Computed values

MgNbRu$_{2}$ (No. 225) by r²SCAN → intraband plasma frequency 5.03 eV, √⟨v_F²⟩ 4.62 ×10⁵ m/s, electrical resistivity times electron MFP 9.43 ×10⁻¹⁶ Ω m²